Computed values

La3YBi4 in Cmmm, shear strain of +2.25% between the [100] and [001] directions by HSE06 -> calculated electronic band gap 0.00 eV